Computed values

When the (001) face of CsZrRh5As2 in P4/mmm, tetragonal is calculated with PBE, the surface energy is 0.24 J m⁻².

We ran r2SCAN+rVV10 on the (20-3) face of KTh2C2Te2 in C2/m, monoclinic and found that its surface energy is 0.71 J m⁻².

We ran r²SCAN on the (110) face of MgPt2Sb in Fm-3m, cubic and found that its surface energy is 0.68 J m⁻².

When the (010) face of SnSiS3 in Pnma, orthorhombic is calculated with r2SCAN+rVV10, the surface energy is 0.25 J m⁻².

When the (121) face of Ta9O21(AsO4) in I-4, tetragonal is calculated with r²SCAN (remark: may be polar), the surface energy is 1.48 J m⁻².

When the (100) face of TiB in Pnma, orthorhombic is calculated with r²SCAN, the surface energy is 3.80 J m⁻².

We ran r2SCAN+rVV10 on the (001) surface of LiHS in P4/nmm and found that its surface energy is 0.11 J m⁻².

When the (001) surface of BaPdAl in P4/nmm is calculated with r2SCAN+rVV10, the surface energy is 0.26 J m⁻².

We ran r²SCAN on the (110) face of β-PtO2 and found that its surface energy is 1.48 J m⁻².

When the (100) face of AcCuAlSi2 in I4mm, tetragonal is calculated with r²SCAN, the surface energy is 0.93 J m⁻².

We ran r²SCAN on the (101) face of Ni2Si in Pnma, orthorhombic (no spin) and found that its surface energy is 2.04 J m⁻².

When the (100) face of cubic Laves phase LaPt2 (another cut) is calculated with PBE, the surface energy is 1.38 J m⁻².

We ran r²SCAN on the (001) surface of CaScSi in I4/mmm and found that its surface energy is 0.57 J m⁻².

We ran PBE on the (111) face of LiPtGa2 in Fm-3m, cubic (another cut) and found that its surface energy is 0.80 J m⁻².

When the (11-20) face of BeAl2O4 in P-3m1, trigonal is calculated with r²SCAN, the surface energy is 2.08 J m⁻².

We ran r²SCAN on the (0001) face of CsZr2Te3 in P-6m2, hexagonal and found that its surface energy is 0.32 J m⁻².

When the (01-12) face of PbCd2Br6 in R-3m, rhombohedral is calculated with r2SCAN+rVV10, the surface energy is 0.25 J m⁻².

We ran r²SCAN on the (112) surface of AcPt2Ge2 in I4/mmm and found that its surface energy is 1.06 J m⁻².

We ran r2SCAN+rVV10 on the (010) face of KYb3Si5 in Cmcm, orthorhombic and found that its surface energy is 0.17 J m⁻².

We ran r2SCAN+D4 on the (010) face of YGeCl5 in C2/m, monoclinic (remark: perhaps lowered by a distortion) and found that its surface energy is 0.13 J m⁻².

We ran r2SCAN+rVV10 on the (01-12) face of LiBi3O6 in R3, rhombohedral and found that its surface energy is 0.66 J m⁻².

When the (01-18) surface of NaZr3P4 in R-3m is calculated with r²SCAN, the surface energy is 0.73 J m⁻².

When the (0001) surface of AcRu2 in P63/mmc is calculated with PBE, the surface energy is 0.97 J m⁻².

When the (111) face of Li2PtPb in F-43m, cubic is calculated with r2SCAN+rVV10, the surface energy is 0.86 J m⁻².

When the (111) surface of YZrRh2 in Pm-3m is calculated with r2SCAN+rVV10, the surface energy is 1.78 J m⁻².

When the (0001) face of TaAsS2 in R-3m, rhombohedral is calculated with r2SCAN+rVV10, the surface energy is 0.18 J m⁻².

We ran r²SCAN on the (131) surface of Li2PtO3 in C2/m and found that its surface energy is 1.39 J m⁻².

When the (100) surface of NiSbS in P213 (no spin) is calculated with r2SCAN+rVV10, the surface energy is 0.73 J m⁻².

When the (0001) face of BaTh2Cu6 in P6/mmm, hexagonal is calculated with r²SCAN, the surface energy is 0.84 J m⁻².

We ran r2SCAN+rVV10 on the (0001) surface of ScInTe2 in P-3m1 (another cut) and found that its surface energy is 0.44 J m⁻².

We ran r²SCAN on the (201) face of LaPd2Ga in Pnma, orthorhombic and found that its surface energy is 1.13 J m⁻².

When the (111) surface of W5Si3 in I4/mcm is calculated with r²SCAN, the surface energy is 2.58 J m⁻².